Calculated properties

Crystal  Symmetry  Case  Functional  Remark  Ionization energy [eV]
CoO8Cl2  R-3, No. 148  2D sheet, 1 ML  r2SCAN+rVV10  -  7.66
Ni4ZnO5  -  (001)-oriented slab, ~7 Å thick ({110} of the parent cubic lattice), outermost Ni replaced by Mn  PBEsol+U  -  4.12
K2VCl3F  Immm  (010) surface, 9.8 Å film  HSE12s  not the ground state  5.01
Lu2ZrO5  -  (001)-oriented slab, about 11 Å thick, orientation given in the ordered crystal's axes, with scandium in place of the outermost lutetium  PBEsol  -  5.19
Mg2NiBr6  C2/m, No. 12  2D sheet, 1 ML  HSE03  -  7.60
AsP  P3m1, No. 156  2D sheet, 1 ML  r2SCAN+D3(BJ)  doubtful  6.36
NiMoO4(1 1 0)  Cmcm, No. 63  4.7 Å slab  r2SCAN  -  7.17
BaCuCrTe3(0 1 0)  P21/m, No. 11  6.3 Å slab  HISS  doubtful: the k-points may have missed a band edge, or a crossing of bands  4.27
PdSeO3  -  neutral vacant Pd site (Va_Pd) in a sheet, 40-site supercell  HSE06  -  6.46
Cu2SnCl6  R3, No. 146  2D sheet, 4 ML  rVV10  doubtful  6.09
NaPdO6I(11-20)  P312, No. 149  5.1 Å slab  WC  -  6.75
GaAl3PSb3(11-20)  R3m, No. 160  10.6 Å slab  HSE06  -  5.32
AgCoF4  Cmmm  (010) surface, 10.9 Å film  HSE06  not the ground state  8.50
YSeO3F  P21/m  (010) surface, 3.5 Å film  PBEsol  -  6.41
CaIr2O6(11-20)  P-31m, No. 162  7.9 Å slab  r2SCAN  -  5.86
La2Pt2SbP(11-20)  P3m1, No. 156  6.6 Å slab  PBEsol  -  3.84
BaMgAsF  -  (100)-oriented slab, about 11 Å thick, orientation given in the ordered crystal's axes, with bismuth in place of the outermost arsenic  HLE16  -  3.80
TeO2(0 1 0)  Fdd2, No. 43  10.6 Å slab  TM  -  5.93
ScNb2O6(0 0 1)  P21/c, No. 14  11.3 Å slab  r2SCAN  -  5.04
Cs2MoOF5  I4mm  (100) surface, 12.9 Å film  r2SCAN  -  4.83
Na3Tl2Br5(1 0 0)  C2/m, No. 12  18.9 Å slab  r2SCAN  -  6.33
SrPdF6(11-20)  R-3m, No. 166  3.6 Å slab  r2SCAN+rVV10  -  8.60
YInI6  -  2D sheet  WC  -  6.32
RbScS2(11-20)  R-3m, No. 166  5.7 Å slab  r2SCAN  -  4.30
PbSn2S2Se  Cmc21  (110) surface, 5.7 Å film  HSE06  -  5.27
Ca2MgWN4(1 1 0)  Pmn21, No. 31  9.5 Å slab  PBEsol  -  3.66
Ga5As2Sb3  I-4m2  (100) surface, 8.4 Å film  r2SCAN  -  4.76
LuBiO3(1 0 0)  Pnma, No. 62  12.2 Å slab  HISS+SOC  -  6.49
Ca2SnTe3(10-10)  P-3m1, No. 164  11.6 Å slab  HISS  -  4.09
NaAg2TlSe2(11-20)  P-3m1, No. 164  11.1 Å slab  PBEsol  -  4.53
CaAuP(11-20)  P63/mmc, No. 194  4.2 Å slab  AM05  -  3.64
Ba4SbTe2Br(1 0 0)  I4/mmm, No. 139  6.9 Å slab  PBEsol  -  3.37